LAK on r²SCAN geometries predicts that the O atom (of those within 4 Å) whose 1s level changes most at an O vacancy (charge +2) in amorphous oxide with a metal composition of In:Ga:Zn = 2:1:1 (remark: such values missed their lab check; a learned potential made the glass; some sites aren't minima in HSE06; some sites include a lasting rearrangement of the glass) has a mean magnitude of the ¹⁷O quadrupolar coupling constant C_Q over 26 sites of 3.42 MHz, a lowest absolute value of C_Q(¹⁷O) across 26 sites of 0.49 MHz, an upper end of the range of ¹⁷O C_Q magnitudes across 26 sites of 5.99 MHz, a ¹⁷O NQCC (C_Q) magnitude scatter (1σ, N = 26 sites) of 1.34 MHz, a ¹⁷O C_Q magnitude (mean of the 3 sites with 2 In and 1 Ga neighbors) of 4.85 MHz and a size of the quadrupole coupling C_Q of ¹⁷O (mean over the 3 sites where it's bonded to 2 In, 1 Ga and 1 Zn) of 3.36 MHz.
r²SCAN+rVV10 with HSE06 band edges predicts that the Ti interstitial in ordered InAs$_{0.25}$P$_{0.75}$ [P$\bar{4}$3m, No. 215] (ordered alloy) (remark: a lower state may be missing; less sure for a partly filled d or f shell) has a double donor level (+1/+2) above E$_v$ of 0.97 eV and a double donor level (+1/+2) below E$_c$ of 0.17 eV.
rev-vdW-DF2//r²SCAN+rVV10 predicts that the reaction O-Ta(NMe2)4* + H → O-Ta(NMe2)3* + HNMe2 (ligand's removal by a hydrogen atom; following O-H* + Ta(NMe2)5 → O-Ta(NMe2)4* + HNMe2; the grafted Ta is bonded to one O of the surface) on α-cristobalite SiO$_2$(101) terminated by 4.9 non-geminal single silanol groups per nm² (surface cell area 1.63 nm²) (remark: not checked against measurements; other bonds change too) has an energy barrier of the reverse surface reaction, from adsorbed products of 1.23 eV and an overall energy barrier including desorption (largest rise from any state to a later one) of 0.76 eV.
r²SCAN-D4//ωB97X-D3(BJ) gives the gas-phase dissociative ionization e⁻ + GaMe2(CF3) → GaMe(CF3)⁺ + CH3 + 2 e⁻ (remark: not checked against measurements) a thermodynamic threshold (T = 0 K) of 10.06 eV.
LAK on r²SCAN geometries gives an O atom (bonded to 3 In and 1 Ga; 3.66 Å from the defect) at interstitial H (charge -1; as H on metal; nearest metals Ga at 1.6 Å, Ga at 2.3 Å, In at 2.5 Å, Ga at 3.0 Å and Ga at 3.2 Å) in amorphous InGaZnO4 (cooled at 270 K/ps) (remark: such values missed their lab check; a learned potential made the glass; usually not the lowest form at this charge) a ¹⁷O QCC (C_Q) of -3.14 MHz.
optB88-vdW//rev-vdW-DF2 gives the reaction TaF4* → TaF3* + F* on Si-terminated TaSi2(10-12) (remark: this method puts whole depositions too far uphill) a Δ$_r$E for separately adsorbed species of 0.33 eV.
ωB97M-V//ωB97X-D3(BJ) predicts that gaseous AsCl(OtBu) (name: (tert-butoxo)chloroarsenic) (remark: not checked against measurements) has an adiabatic ionization energy (AIE) of 7.41 eV.
scalar-relativistic r²SCAN gives an isolated pair of neutral Cr and Cu atoms (lowest electronic state found, positive if the Cu end is positive) an electric dipole moment at an internuclear distance of 2 Å of -1.59 D and an electric dipole moment at an internuclear distance of 2.2 Å of -1.72 D.
optB88-vdW//rev-vdW-DF2 predicts that B2 adsorbed on Ru(10-15) (remark: the same calculation in rev-vdW-DF2 missed its lab check; some starts fell apart, so it may be short-lived) has a formation energy with BH$_3$(g) and H$_2$(g) as reference states of -2.55 eV.
HISS predicts that W at the Hf position in monoclinic hafnium oxide [P2$_1$/c, No. 14] (spin-polarized, total moment 2 μB at charge state -2 and 1 μB at charge state -3, not the lowest-energy structure but a metastable one at charge state -3) (remark: one charge is never the lowest (negative U); the same atoms are lower as another defect; such barriers missed their lab check, and real ones can be far lower) has a classical electron capture barrier at charge -2 from the configuration coordinate diagram of 0.27 eV.
PBEsol predicts that a C monomer on Ti(0001) (remark: the adatom is metastable, as it's lower once it enters or rearranges the surface; the program warned about an electronic state) has a nearest-neighbour distance to Ti at the preferred adsorption site of 1.96 Å, a Δz from the clean surface's topmost atom, at the most stable binding site of 0.32 Å and an absolute Hirshfeld spin moment of the adatom at its most stable site of 0.00 μ_B.
PBE0-D3(BJ) on r²SCAN+rVV10 geometries gives the reaction Y-O + H2O → Y-OH + H-O of one molecule with one Y-O bond in Y$_2$O$_3$ glass (mean of representative bonds, n = 3) (remark: the same calculation in r2SCAN+rVV10 missed its lab check on reaction energies; a learned potential made the glass; the search is unsure in glasses with a metal; many such bonds gave no path; at some sites the attacked bond doesn't fully break) a Δ$_r$E relative to the infinitely separated molecule and glass, negative if exoergic of -0.80 eV.
ωB97M-V//ωB97X-D3(BJ) predicts that gaseous Co(PF3)2 (name: bis(trifluorophosphine)cobalt) (remark: not checked against measurements; a ground state's spin is unsure; spin-contaminated) has an adiabatic electron affinity (AEA) of 1.11 eV and a vertical detachment energy of the anion of 1.85 eV.
transition-state theory on rev-vdW-DF2//r²SCAN+rVV10 predicts that SiH2I2 adsorbed on a full inhibitor layer of butanethiol (bound by BuSH → C4H9* + S* + ½ H2; 2.7 per nm²) on bare W(110) (1.48 nm² cell) (remark: not checked against measurements; with estimated vibrations) has a log10 of the rate coefficient for molecular desorption in s⁻¹ at 250 °C of 12.9.
PBE0-D3(BJ)//ωB97X-D3(BJ) predicts that the gas-phase dissociative ionization e⁻ + GeMe3(NMe2) → GeMe3 + NMe2⁺ + 2 e⁻ (remark: not checked against measurements; a ground state's spin is unsure; the ion is taken intact, though it has a lower isomer) has a thermodynamic threshold (T = 0 K) of 11.76 eV.
ωB97M-V//r²SCAN+rVV10 gives AlMe2Cl adsorbed on β-Si3N4(0001) with 6.0 NH2 and 6.0 NH per nm² (coverage 0.67 per nm², intact) (remark: not checked against measurements; counts from the monomer, though the vapour can be largely dimers) an adsorbate binding energy E$_b$ (more negative = stronger binding) of -1.75 eV.
r²SCAN+rVV10 predicts that silicon-doped ZrO$_2$ in the polar Pca2_1 phase, Si on 6.25% of cation sites (coherent with the (001) plane of the polar phase at -3% biaxial strain, in its own most stable orientation, one SQS supercell (Zr$_{30}$Si$_2$O$_{64}$)) (remark: not checked against measurements) has a pseudocubic short-axis length of 4.897 Å, an intermediate axis length of the pseudocubic unit cell of 5.147 Å and a longest pseudocubic lattice constant of 5.351 Å.
r²SCAN gives C on As's site next to interstitial H in zinc-blende GaAs [F-43m] (in its lowest form at each charge) a lowest eigenvalue of the elastic dipole tensor in charge state 0 (positive for lattice expansion) of -7.7 eV, a middle principal value of the elastic dipole tensor P$_{ij}$ at q = 0 (positive = expands the crystal) of -7.7 eV and a highest principal component of the elastic dipole tensor, P$_{max}$ (charge state 0, positive for expansion of the host) of -0.2 eV.
r²SCAN predicts that Sc substituting for Al at the coincidence interface of Al3Sc(111) with N-terminated WC-type TaN(0001) (substituting on the most open Al site, one antisite atom per 0.87 nm², matched at 1:4 surface cells, rotated by 0°, TaN strained by -1.6% and -1.6%) (remark: not checked against measurements; an idealized interface, with no sites tried inside the TaN) has an E$_{seg}$ relative to a substitutional site in bulk Al$_3$Sc (negative if bound) of -0.03 eV.
r²SCAN predicts that an In atom (bonded to 5 O; to 6 O without the defect; 2.42 Å from the defect) at an O vacancy (charge +2; the missing O was bonded to 2 In and 1 Zn; nearest metals In at 2.1 Å, In at 2.4 Å, Zn at 2.7 Å, Ga at 3.1 Å and Zn at 3.4 Å) in amorphous oxide with a metal composition of In:Ga:Zn = 2:1:2 (remark: not checked against measurements; a learned potential made the glass; without the cell's charged background, about 0.2 eV higher per unit of positive charge; with the core hole its sign may differ) has an initial-state In 1s core-level binding energy shift relative to the In average in the defect-free film of 0.44 eV and an In 1s binding energy shift without final-state effects, relative to the same atom in the absence of the defect of 0.72 eV.
rev-vdW-DF2 gives Al-terminated γ-TiAl(110) with one Al atom replaced by As at a depth of 5.5 Å (Miller indices refer to the four-atom cell) a signed vertical distance of As above the clean slab's top atoms of -5.54 Å, a shift of As from its lattice site of 0.00 Å, a shortest d(As–Ti) of 2.80 Å, a shortest d(As–Al) of 2.81 Å, an atoms-in-molecules (AIM) charge of arsenic of -1.57 e and a largest atomic displacement in the host lattice of 0.06 Å.
ωB97M-V/SMD//B3LYP-D4 gives the aqueous cleavage of the Hf-O bond of Hf(OH)3-OAl(OH)2(H2O) (a cluster model of doped or mixed HfO2) by acid hydrolysis with H3O⁺ (extra explicit H2O: 3, etchant: 1 mol/L, reaction type: hydrolysis) (remark: this method missed its lab check; the metal has fewer neighbors than in many solids, so may react far more easily than its film; the metal may hold too few waters; ωB97M-V's barriers on metals are below measured ones; forms with a further bridge, which can be much lower, were left out) a gas-phase electronic component of the free-energy barrier at 25 °C of 84.0 kJ mol⁻¹, a contribution of implicit solvation to the free energy of activation at 25 °C of -49.0 kJ mol⁻¹, a zero-point energy contribution to the Gibbs free energy of activation at 25 °C of 3.3 kJ mol⁻¹, a thermal enthalpy part of the Gibbs energy barrier at 25 °C of -3.7 kJ mol⁻¹ and a contribution of the entropy of activation to ΔG‡ at 25 °C (−TΔS‡) of 9.5 kJ mol⁻¹.
harmonic transition-state theory on optB88-vdW//rev-vdW-DF2 gives the reaction Si2H6* → SiH3SiH2* + H* on Si-terminated TiSi(210) (axes b < c < a) (remark: the same calculation in rev-vdW-DF2 missed its lab check on barriers; the barrier may be far too high, as the path may not begin at the reactant's lowest pose) a log10 of the backward rate constant in site⁻¹ s⁻¹ at 300 °C and unit coverages of 8.0 and a log10 of the reaction probability per gas-surface collision at 300 °C of 0.0.
r²SCAN on r²SCAN+rVV10 geometries predicts that a Ga atom (bonded to 3 C, and to O of the surface) of intact adsorbed GaEt3 on Ir(111), with a quarter layer of O in fcc hollows (2×2) (coverage 0.98 per nm²) (remark: at best metastable, as a reacted form is lower) has a ground-state Bader charge of Ga of 1.32 e, a Q$_{Bader}$ of Ga (final state, incl. core-hole charge) of 1.58 e and an extra electrons in the adsorbate's Bader volumes with the core hole relative to the ground state (overestimate of charge transfer) of 0.46.
PBE0-D3(BJ) gives gaseous AlMe2(NHMe) a μ of 0.45 D, an E$_{HOMO}$ of -6.54 eV, a calculated HOMO-LUMO separation of 6.16 eV, an E$_{ZPE}$ of 329.1 kJ mol⁻¹, a standard absolute molar entropy, 298 K of 389 J/(mol K) and a harmonic wavenumber of the strongest infrared band of 785 cm^-1.
r²SCAN+rVV10 predicts that tetragonal (P42/nmc) ZrO$_2$:Ta,N with Ta at a cation-site fraction of 12.5% and N at an anion-site fraction of 6.25% (zero pressure, one Zr$_{28}$Ta$_4$O$_{60}$N$_4$ SQS) (remark: not checked against measurements) has a calculated VBM–CBM gap (counting any defect levels) of 3.95 eV.
HSE06 predicts that oxygen vacancy near the a-Al$_2$O$_3$/a-InGaZn$_4$O$_7$ interface (at a depth of 2.6 Å in amorphous InGaZn$_4$O$_7$ from interface 2, 3-fold coordinated by In) (remark: one site in one model; a metastable level; the glass itself may hold the carrier; this method missed its lab check) has a thermodynamic transition level ε(+1/0) relative to the valence band maximum of amorphous InGaZn$_4$O$_7$ of 2.38 eV, an energy from the +1/0 transition level up to the amorphous InGaZn$_4$O$_7$ CBM of 0.09 eV, a thermodynamic transition level ε(+1/0) relative to the valence band maximum of amorphous Al$_2$O$_3$ of 2.55 eV and an energy from the +1/0 transition level up to the amorphous Al$_2$O$_3$ CBM of 2.89 eV.
r²SCAN gives ordered Ge-for-Si substitution (1 per 16 Si sites) in silicon (Si) [Fd$\bar{3}$m, No. 227] (F$\bar{4}$3m Si$_{15}$Ge cell, zero net charge, [111] tensile loading, transverse and shear stresses relaxed) a min. Si-Si distance at max. stress (neighbors defined at zero strain) of 2.38 Å, a max. Si-Si interatomic distance at max. stress (zero-strain neighbor list) of 2.76 Å, a shortest interatomic distance d(Si–Ge) at the highest stress for pairs that were neighbours before straining of 2.42 Å and a maximum Si–Ge bond length at peak stress (bonds as defined in the unstrained crystal) of 2.77 Å.
PBE0-D3(BJ) gives the gas-phase reaction Al(CH3CH(CH2)CH3)F2 → Al(CH3)F2 + CH3CHCH2 (remark: the same calculation in ωB97M-V missed its lab check on main-group barriers) an activation enthalpy of an individual reaction step at 298 K of 148.4 kJ mol⁻¹ and an entropy of activation at 298 K and 1 bar for a single step of -5 J/(mol K).
PBE0-D3(BJ)//ωB97X-D3(BJ) gives gaseous NbMe4 (name: tetramethylniobium) (remark: not checked against measurements) a first vertical ionization energy of 6.42 eV, an adiabatic ionization energy (AIE) of 6.10 eV, a vertical first electron affinity of 0.36 eV, an adiabatic electron affinity (AEA) of 0.68 eV and a vertical detachment energy of the anion of 0.97 eV.
r²SCAN+rVV10 gives a free-standing (100) film of 8 cation layers cut from monoclinic (P21/c) ZrO2 (bare) (remark: not checked against measurements; the k-mesh can miss a band edge) an ionisation energy I (mean of top and bottom faces) of 7.53 eV, an electron affinity averaged over both surfaces of 3.59 eV and a calculated VBM–CBM gap (counting any surface states) of 3.94 eV.
r²SCAN+rVV10 gives Nb substitutional at the Zr site of freestanding single-layer 1T-ZrS$_2$ (remark: such values missed their lab check) a double acceptor level (-2/-1) above E$_v$ of 1.90 eV, a double acceptor level (-2/-1) below E$_c$ of -0.36 eV and a position of the -1/-2 defect transition level relative to E$_{vac}$ of -4.90 eV.